Calculated properties

Within r2SCAN+rVV10, an N atom (in a molecule with no bond to the surface; bonded to 2 F) of intact adsorbed NF3 on amorphous Al2O3 with 7.2 F per nm² (coverage 0.90 per nm²) (remark: one small patch, and a learned potential made the glass; the surface is metastable, as it has a lower form; partly dissociated, with a bond stretched by over 18%; at best metastable, as a reacted form is lower) is found to have a minimum N–F bond length of 1.31 Å, a largest bond length d(N–F) of 1.32 Å and a height relative to the topmost heavy atom of the surface before adsorption of 0.3 Å.

a single Mg-for-Ta substitution in the uppermost atomic plane of Ta(110) was studied in rev-vdW-DF2 (remark: this method missed its lab check on pure metals), where its substitutional formation energy E_form (Mg supplied by solid magnesium, Ta removed to solid tantalum) equals -0.11 eV and its segregation energy E_seg with respect to the same type of site at a depth of 4.6 Å (negative if this site is favoured) equals -1.17 eV.

I2/RhSi(011) (MnP-type, Si-terminated, axes b < a < c) was studied in rev-vdW-DF2 (remark: this method missed its lab check; some starts fell apart, so it may be short-lived), where its ΔE_ads (negative for stable adsorption) equals -1.16 eV and its formation energy w.r.t. HI(g) + H2(g) equals -1.15 eV.

the decomposition of surface-bound Al(CH3)2BrCl to surface-bound Al(CH3)BrCl and CH3 on aluminum-terminated Al3Ti(110) was studied in RPBE//rev-vdW-DF2, where its ETS − EIS, with the adsorbed reactant as initial state equals 1.13 eV.